Calculated properties

Cu$_2$BaO$_2$ [#21] by r²SCAN, harmonic -> r2SCAN frequency of the lowest optical mode at Γ (negative values denote imaginary frequencies) 29 cm-1, r2SCAN frequency of the highest-lying Γ phonon before the LO-TO correction 613 cm-1, minimum r2SCAN phonon frequency at cell-doubling zone-boundary points (negative if imaginary) -6 cm-1, phonon cutoff frequency from r2SCAN 658 cm-1
PbY [#63] by r²SCAN, harmonic -> r2SCAN frequency of the lowest optical mode at Γ (negative values denote imaginary frequencies) 43 cm-1, r2SCAN frequency of the highest-lying Γ phonon before the LO-TO correction 153 cm-1, minimum r2SCAN phonon frequency at cell-doubling zone-boundary points (negative if imaginary) 24 cm-1, r2SCAN most negative phonon frequency (0 if no imaginary modes) 0 cm-1, phonon cutoff frequency from r2SCAN 160 cm-1, phonon DOS centroid (r2SCAN) 101 cm-1
Ra4BiAsO [I4mm] by r²SCAN, harmonic -> r2SCAN frequency of the lowest optical mode at Γ (negative values denote imaginary frequencies) 30 cm-1, r2SCAN frequency of the highest-lying Γ phonon before the LO-TO correction 258 cm-1, minimum r2SCAN phonon frequency at cell-doubling zone-boundary points (negative if imaginary) 11 cm-1, r2SCAN most negative phonon frequency (0 if no imaginary modes) 0 cm-1, phonon cutoff frequency from r2SCAN 332 cm-1, phonon DOS centroid (r2SCAN) 92 cm-1
PbO [Pmn21] by r²SCAN+rVV10, harmonic -> r2SCAN frequency of the lowest optical mode at Γ (negative values denote imaginary frequencies) 58 cm-1, r2SCAN frequency of the highest-lying Γ phonon before the LO-TO correction 441 cm-1, minimum r2SCAN phonon frequency at cell-doubling zone-boundary points (negative if imaginary) 15 cm-1, r2SCAN most negative phonon frequency (0 if no imaginary modes) 0 cm-1, phonon cutoff frequency from r2SCAN 535 cm-1, phonon DOS centroid (r2SCAN) 204 cm-1
YTiB₄ [P6/mmm] by r²SCAN, harmonic -> r2SCAN frequency of the lowest optical mode at Γ (negative values denote imaginary frequencies) 221 cm-1, r2SCAN frequency of the highest-lying Γ phonon before the LO-TO correction 793 cm-1, minimum r2SCAN phonon frequency at cell-doubling zone-boundary points (negative if imaginary) 132 cm-1, r2SCAN most negative phonon frequency (0 if no imaginary modes) 0 cm-1, phonon cutoff frequency from r2SCAN 794 cm-1, phonon DOS centroid (r2SCAN) 481 cm-1